First-principles data

ωB97X-D3(BJ) run on product complex of the gas-phase abstraction Cu(P(CH3)3)(acac) + O → Cu(CH3C(O)CHC(CH2)O)(P(CH3)3) + OH, triplet; acac: acetylacetonate finished: entropy relative to the separated reactants at 298 K and 1 bar = -139.1 J/(mol K), Cu···O separation in the additional bonding contact between the reactants = 1.87 angstrom, Mayer bond order of the additional Cu–O bond between the two reactants = 0.84, Hirshfeld charge of the first reactant fragment = 0.50 e, N_α − N_β on the first reactant fragment = 1.86
ωB97X-D3(BJ) run on product complex of the gas-phase protolysis Ni(CH2CHCH2)Cp + (CH3)3CNH2 → Ni((CH3)3CNH)Cp + CH3CHCH2, multiplicity: singlet finished: entropy relative to the separated reactants at 298 K and 1 bar = -182.2 J/(mol K), Hirshfeld charge of the first reactant fragment = 0.17 e
ωB97X-D3(BJ) run on the product complex of the gas-phase protolysis W((CH3)3CN)2(N(CH3)2)2 + N2H4 → W((CH3)3CN)2(N(CH3)2)(NH2NH) + HN(CH3)2, singlet finished: entropy relative to the separated reactants at 298 K and 1 bar = -201.5 J/(mol K), Hirshfeld charge of the first reactant fragment = 0.05 e
ωB97X-D3(BJ) run on pre-reaction complex of the gas-phase protonolysis Nb(N(CH3)2)5 + N2H4 → Nb(N(CH3)2)4(NH2NH) + HN(CH3)2, multiplicity: singlet finished: entropy relative to the separated reactants at 298 K and 1 bar = -182.2 J/(mol K), Hirshfeld charge of the first reactant fragment = -0.15 e